Computed values

Sr2SCl2 in P-3m1, trigonal by HSE06+D3(BJ) (remark: doubtful) → harmonic mean of the directional hole effective masses 1.192 mₑ
KScS2 in P-3m1, trigonal by DFT (LDA) → harmonic mean of the directional hole effective masses 0.445 mₑ, Voigt–Reuss–Hill shear modulus 34.70 GPa, Young's modulus (Voigt–Reuss–Hill average) 87.10 GPa, elastic tensor component C11 109.2 GPa, elastic tensor component C12 37.50 GPa
AuGaS2 in I-42m, tetragonal by DFT-r2SCAN → harmonic mean of the directional hole effective masses 0.663 mₑ, highest phonon frequency at q = 0 for the cell used in the calculation 385.8 cm^-1
Sb4Se3 in Pnma by rVV10 → harmonic mean of the directional hole effective masses 0.350 mₑ, Voigt–Reuss–Hill shear modulus 7.09 GPa, Young's modulus (Voigt–Reuss–Hill average) 18.43 GPa, VRH Poisson's ratio 0.300